Simulation summary

| Crystal | System | Theory | Remark | F dissociation energy to interstitial F 6.3 Å into a-InGaZnO4, E_F at the CBM of a-InGaZnO4 [eV] |
|---|---|---|---|---|
| Al substituting for Ga, with F added, near the a-Al2O3/a-InGaZnO4 interface | 2.2 Å into the amorphous InGaZnO4 from interface 1 | HSE06 hybrid DFT | one site in one model; an unsure charge correction; includes a wider rearrangement of the stack; not checked against measurements | 0.29 |